Within r2SCAN+rVV10, the etch step *OH + *OH → *O + H2O(g) (H2O forming from OH and a neighbouring OH; once the site has reacted with 2 HCl) on clean (110) surface of IrO₂ (1.20 nm² cell) is found to have a O-H distance at the transition state (a bond that the reaction forms) of 1.32 Å, a O-H distance at the transition state (a bond that the reaction breaks) of 1.20 Å, a O-Ir distance at the transition state (a bond that the reaction breaks, shorter of two) of 2.07 Å, a O-Ir distance at the transition state (a bond that the reaction breaks, longer of two) of 3.19 Å and a lower bound on the transition state's imaginary frequency of 1414 cm-1.